* AlCoO3 (space group R-3), (11-20) surface plane, 4.8 Å thick film: GGA-PBEsol electron affinity 5.79 eV